Calculated properties

MACE-MPA-0 (machine-learned potential) gives Ge3Si (space group C2/m) an E_form of 0.01 eV per atom.
DFT (PBEsol) gives a (10-10)-oriented surface of hexagonal AlVC2 (space group P63mc) (11.4 Å thick film) a mean distance to the closest neighbouring atom of 1.925 Å, a slab thickness between the outermost nuclei of 10.12 Å and a separation of the closest pair of atoms of 1.843 Å.
DFT (PBEsol) gives LiCoAs (space group P4/nmm) a calculated bandgap of 0.00 eV.
HSE06 hybrid DFT predicts that rhombohedral Mg3ZnSnSiO8 (space group R3m) (remark: doubtful: it includes the strain energy of another functional's geometry) has a mixing enthalpy with respect to F-43m Mg4SnSiO8 and F-43m Zn4SnSiO8 of -2.331 meV atom⁻¹.